Calculated properties

[optB88-vdW//r2SCAN+rVV10] Ru(0001) (clean surface), tricarbonyl(trimethylenemethane)ruthenium adsorbed on a full inhibitor layer of acetylacetone (enol) (bound by Hacac → C5H7O2* + ½ H2; 2.5 per nm²), surface cell area 1.57 nm² (remark: not checked against measurements): molecular ΔE_ads (negative for binding) = -0.69 eV
[r2SCAN+rVV10] As2Se3 [C2/m], Cu on As's site, on the 4i site with 6 Se neighbours at a mean 2.68 Å (remark: a lower state may be missing; the spin is unsure): number of unpaired electrons in the -4 charge state = 0.0
[RPBE-D3//r2SCAN+rVV10] HCl adsorbed on fluorinated anatase TiO2(001), with 4.7 terminal F per nm², non-dissociative adsorption, θ = 0.78 nm⁻² (remark: not checked against measurements; the real surface's reconstruction is left out): adsorption energy E_ads (negative = exothermic) = -0.14 eV
[hybrid DFT (HSE06)] O vacancy with 2 H added, near the interface between amorphous SiO2 and the amorphous InGaZnO4 beneath it (model 2), 1.2 Å into the a-InGaZnO4 from interface 1 (remark: one site in one model; one charge is only metastable; the passivant doesn't stay bonded at the defect; the defect moves or rebonds away from this site; includes a wider rearrangement of the stack; an unsure charge correction; this method missed its lab check): (+4/+3) charge transition level above the VBM of amorphous InGaZnO4 = 5.18 eV
[DFT (PBEsol)] substitutional Cl on the O site in the TaC(001)/m-HfO2(001)/TaC(001) metal–insulator–metal stack, 2.3 Å from the outermost electrode layer at interface 1, site with 2 Hf + 1 Ta nearest neighbours, areal density 7.5×10¹³ cm⁻² (remark: one site in one model): number of electrons transferred from the defect to the electrode (Bader) = 0.46, Bader charge of the Cl atom = -0.66 e
[LAK on r2SCAN geometries] amorphous indium gallium zinc oxide with an atomic ratio of In:Ga:Zn = 2:1:2, O atom (bonded to 1 In, 1 Ga and 1 Zn; 2.21 Å from the defect) at an O vacancy holding one H (charge +1; as H on metal; the missing O was bonded to 2 Ga and 1 Zn; nearest metals Ga at 1.8 Å, Zn at 2.1 Å, Ga at 2.3 Å, Zn at 2.9 Å and In at 3.2 Å) (remark: such values missed their lab check; a learned potential made the glass): ¹⁷O C_Q = 4.42 MHz
[r2SCAN+rVV10 + spin-orbit coupling] P on S's site in free-standing monolayer 1T-ZrS2 (remark: such values missed their lab check): (2+/+) double donor level above the valence band = 0.08 eV, (2+/+) double donor level below the conduction band = 1.41 eV, (+2/+1) charge transition level relative to the vacuum level = -6.67 eV, (+/-) transition level above the valence band = 0.49 eV, (+/-) transition level below the conduction band = 1.00 eV, (+1/-1) charge transition level relative to the vacuum level = -6.27 eV
[TASK on r2SCAN geometries] SnO2:Cl (P42/mnm, 1.04% of O sites, [Cl] = 5.7×10²⁰ cm⁻³), periodic doping, neutral dopants in a C2v configuration, cell held at the pristine r2SCAN size and shape, no spin-orbit interaction (remark: not checked against measurements; another form is close in energy, and other methods may prefer it): EF − EC = 0.819 eV
[PBE0-D3(BJ)/SMD//B3LYP-D4] aqueous cleavage of the Si-N bond of Si(SiH3)(NH2)2-NHSiH3 (a cluster model of silicon-rich nitride) by HF with H3O⁺, 3 additional explicit water molecules, 1 M preassociated etchant, associative pathway (remark: this method missed its lab check; in ωB97M-V/SMD it lies below a neighboring minimum, so is no barrier from that side): relative Gibbs energy of TS1 (Si-F formation, 25 °C, separated reactants taken as zero) = -14.0 kJ mol⁻¹, G(TS3, H transfer) − G(isolated reactants) at 25 °C = -65.4 kJ mol⁻¹
[r2SCAN ΔSCF] low-density non-crystalline InGaZnO4 (mass density 4.75 g/cm³), In atom (neighbours O at 2.09, 2.16, 2.19 and 2.27 Å; H at 1.79 Å; nearest metal Ga at 2.99 Å; 1.79 Å from the defect) at an O vacancy holding two H (charge 0; as two H on metals; the missing O was bonded to 2 In, 1 Ga and 1 Zn; nearest metals In at 2.0 Å, Ga at 2.3 Å, In at 2.5 Å, Zn at 2.5 Å and Zn at 3.4 Å) (remark: not checked against measurements; a learned potential made the glass): In 3d binding energy relative to the average for indium in the defect-free film = 0.23 eV
[r2SCAN+rVV10//rev-vdW-DF2] an adlayer of atomic I on Al-terminated Al3Ti(110), 1.4 nm² cell (remark: not checked against measurements): mean energy of formation per adsorbate from I2(g) at 5.7 per nm² = -1.62 eV, mean energy of formation per adsorbate from I2(g) at 6.4 per nm² = -1.55 eV
[ωB97M-V/SMD//B3LYP-D4 with no outer waters] uncharged aqueous species [Ce(C2O4)(OH)(H2O)4], distorted capped trigonal prismatic, doublet, ligand bound by 2 carboxyl O; ligand, in any protonation state: oxalate (remark: a structure keeps a stray imaginary mode): minimum WBI of the Ce–O bonds to the ligand's carboxyl donor atoms = 0.40, highest Wiberg bond index for coordination of the ligand's carboxyl oxygen to cerium = 0.42, Ce–OH Wiberg bond index = 0.86, lowest Wiberg index between cerium and an aqua ligand = 0.25, largest Ce–O(water) Wiberg bond index = 0.27
[optB88-vdW//rev-vdW-DF2] CH3O on Co/Si-terminated CoSi(100) (remark: the same calculation in rev-vdW-DF2 missed its lab check): formation energy referenced to gas-phase CH4, H2O and H2 = 0.03 eV
[r2SCAN+rVV10] acetone adsorbed on hydroxylated monoclinic HfO2(-111), with 2.3 terminal OH and 2.3 bridging OH per nm², non-dissociative adsorption, θ = 0.76 nm⁻² (remark: a bond of the surface opens): q_ads (Bader, net) = -0.13 e, vacuum level shift upon adsorption = -0.50 eV
[HSE06 ΔSCF on r2SCAN geometries] gallium zinc oxide (amorphous, 1 Ga per 5 Zn), Zn atom (neighbours O at 1.89, 1.93 and 1.99 Å; H at 1.81 Å; nearest metal Zn at 3.01 Å; 1.76 Å from the defect) at an O vacancy holding one H (charge -1; as H on metal; the missing O was bonded to 4 Zn; nearest metals Zn at 1.8 Å, Zn at 1.8 Å, Zn at 2.2 Å, Zn at 2.7 Å and Zn at 3.3 Å) (remark: not checked against measurements; a learned potential made the glass; metals trap two of the electrons, and in HSE06 such forms are almost never as stable as charge +1; without the cell's charged background, about 0.2 eV higher per unit of positive charge): Zn 2p binding energy relative to the average for zinc in the defect-free film = 0.29 eV
[optB88-vdW//r2SCAN+rVV10] amorphous SiO2 with 4.1 OH per nm², reaction [C2H3O2]* + HfCp2Me2 → Me* + [C2H3O2]Hf(C5H5)2Me (HfCp2Me2 = bis(cyclopentadienyl)dimethylhafnium) at a full inhibitor layer of acetic acid (bound by AcOH + OH* → C2H3O2* + H2O; 3.4 per nm²), 1.45 nm² cell (remark: not checked against measurements; one patch of a glass that a learned potential made; the separated products may be too high; the slab has a lower form): reaction energy including product desorption, relative to the separated reactants = -0.88 eV
[harmonic transition-state theory on optB88-vdW//rev-vdW-DF2] the reaction SiCl2OC(CH3)(CHC(CH3)(O))* → acac* + SiCl2* on Si-terminated IrSi(011) (axes b < a < c), acac: acetylacetonate (remark: the same calculation in rev-vdW-DF2 missed its lab check on barriers): base-10 logarithm of the forward reaction rate constant in s⁻¹ at 200 °C = 3.7, base-10 logarithm of the forward reaction rate constant in s⁻¹ at 300 °C = 5.4, base-10 logarithm of the forward reaction rate constant in s⁻¹ at 400 °C = 6.5, common logarithm of the rate constant of the back reaction in s⁻¹ per site, at 300 °C and unit coverages = 5.3
[r2SCAN-D4//PBE0-D3(BJ)] gas-phase reaction Al(MeCp)I2 → Al(MeCp)I + I (remark: not checked against measurements): heat of reaction, ΔH, at 298 K = 299.4 kJ mol⁻¹
[RPBE//rev-vdW-DF2] reaction MoF6(g) + 2 (CH3)3CNH2(g) → Mo(s) + 2 CH3C(CH2)CH3(g) + N2(g) + 6 HF(g) (remark: this method missed its lab check, putting depositions too far uphill): electronic energy change of the reaction, ΔE = 3.45 eV, reaction free energy ΔG(T = 200 °C, pi = 1 bar for each gas) = -1.21 eV, reaction free energy ΔG(T = 300 °C, pi = 1 bar for each gas) = -2.09 eV, reaction free energy ΔG(T = 400 °C, pi = 1 bar for each gas) = -2.97 eV
[hybrid DFT (HSE06)] beta-Si3N4 [P63/m], Ti on Si's site: closest titanium–nitrogen distance, charge state 0 = 1.87 Å, Δr(Ti) from the lattice site, q = 0 = 0.08 Å, closest titanium–nitrogen distance, charge state -1 = 1.93 Å, Δr(Ti) from the lattice site, q = -1 = 0.18 Å, closest titanium–nitrogen distance, charge state -2 = 1.95 Å, Δr(Ti) from the lattice site, q = -2 = 0.35 Å
[rev-vdW-DF2] CH3C(C)CH3* on γ-TiAl(110) with Al termination: shortest C-Al distance (adsorbate C, surface Al) = 2.08 Å, shortest C-Ti distance (adsorbate C, surface Ti) = 2.14 Å, r_max(C–C), adsorbate-internal bonds = 1.52 Å
[DFT (PBEsol)] polar orthorhombic HfO2 (space group Pca2_1) with 3.12% of the cations replaced by Lu and 3.12% by Ta, mechanically free, single SQS configuration Hf30LuTaO64, uniform polarization flip, spacer layers turn polar and polar layers turn into spacers (remark: not checked against measurements): ΔE between final and initial polarization states, E_final − E_initial, with dopants kept on their original sites = 0.1 meV per formula unit, spontaneous polarisation along c, taken as half the switched charge = 54.3 μC/cm²
[ωB97X-D3(BJ)] gaseous HfCl3(NHtBu)⁺, doublet, cation of: (tert-butylamido)trichlorohafnium: distance from the Hf centre to the nearest ligand Cl atom = 2.283 Å, center-to-ligand d_max(Hf–Cl) = 2.294 Å, internuclear separation R(Hf–N) = 2.207 Å, smallest Cl–Hf–Cl bond angle = 112 degrees, θ_max(Cl–Hf–Cl) = 115 degrees, smallest Cl–Hf–N bond angle = 100 degrees
[optB88-vdW//rev-vdW-DF2] the reaction Co(iPr-dad)2(g) + Al(C2H5)3(g) → CoAl(s) + 9 C2H4(g) + 4 HCN(g) + 7/2 H2(g), iPr-dad: 1,4-diisopropyl-1,4-diazabutadiene (remark: this method missed its lab check, putting depositions too far uphill): electronic energy change of the reaction, ΔE = 12.18 eV, reaction free energy ΔG(T = 200 °C, pi = 1 bar for each gas) = 0.08 eV, reaction free energy ΔG(T = 300 °C, pi = 1 bar for each gas) = -2.08 eV, reaction free energy ΔG(T = 400 °C, pi = 1 bar for each gas) = -4.24 eV
[RPBE//rev-vdW-DF2] IrO(EtCp) adsorbed on Ir(211) (remark: the same calculation in rev-vdW-DF2 missed its lab check): E_form using solid Ir and CH4, H2O and H2 gases as references = 8.01 eV
[RPBE on rescaled rev-vdW-DF2 geometries] Cu(100) slab with a single W-for-Cu substitution at 1.8 Å depth (remark: the same calculation in rev-vdW-DF2 missed its lab check on pure metals): substitutional formation energy E_form (W supplied by solid tungsten, Cu removed to solid copper) = 2.03 eV, impurity segregation energy, E(this site) − E(same site type 5.4 Å deep) = 0.00 eV
[r2SCAN+rVV10] monoclinic (P21/c) ZrO2 with Yb on 12.5% of the cation sites and compensating vacancies on 3.12% of the O sites, stress-free, one quasi-random Zr28Yb4O62 cell (remark: not checked against measurements): shortest cell edge in the pseudocubic setting = 5.169 Å, middle pseudocubic lattice parameter = 5.244 Å, longest pseudocubic lattice parameter = 5.301 Å
[r2SCAN+rVV10] bare TiN(100), MoO2Cl2 adsorbed on a full inhibitor layer of pivalic acid (bound by tBuCOOH → C5H9O2* + ½ H2; 3.9 per nm²), 1.78 nm² cell (remark: not checked against measurements; the adsorbed precursor is ionized, so this holds only at about one per cell; the reference layer relaxed to a lower form): molecular ΔE_ads (negative for binding) = -0.66 eV
[optB88-vdW//rev-vdW-DF2] surface-bound SiH2I2 on silicon-terminated C54-TiSi2(111) (remark: the same calculation in rev-vdW-DF2 missed its lab check on binding energies; a pose with a barely broken bond is lower; some starts fell apart, so it may be short-lived): Gibbs adsorption energy within the harmonic approximation at 200 °C and 10 Pa = 0.70 eV, Gibbs adsorption energy within the harmonic approximation at 300 °C and 10 Pa = 0.96 eV, Gibbs adsorption energy within the harmonic approximation at 400 °C and 10 Pa = 1.21 eV
[r2SCAN-D4//ωB97X-D3(BJ)] dissociative ionization of gaseous ScBr by electron impact to give Sc + Br⁺ + 2 e⁻ (remark: not checked against measurements; includes a large, rough spin-orbit shift; a ground state's spin is unsure): thermochemical reaction threshold ΔE(0 K) = 16.19 eV
[DFT (PBEsol)] H–Si(110) (one Si–H bond per surface Si), band of the antisymmetric Mo-O stretch of O bonded to Mo (one mode per cell) at the reacting site after the step Si-H* + MoO2Cl2 → Si-MoO2Cl* + HCl, 1.3 nm² surface cell (remark: the product may have lower forms): average length of the bonds undergoing the stretching vibration = 1.691 Å
[harmonic transition-state theory on r2SCAN+rVV10//rev-vdW-DF2] Ta(NH3)Br2* → Ta(NH3)Br* + Br* on the N-terminated ε-TaN(10-11) surface (remark: the same calculation in rev-vdW-DF2 missed its lab check on barriers): base-10 logarithm of the forward reaction rate constant in s⁻¹ at 200 °C = 11.6, base-10 logarithm of the forward reaction rate constant in s⁻¹ at 300 °C = 11.8, base-10 logarithm of the forward reaction rate constant in s⁻¹ at 400 °C = 11.9, common logarithm of the rate constant of the back reaction in s⁻¹ per site, at 300 °C and unit coverages = 8.3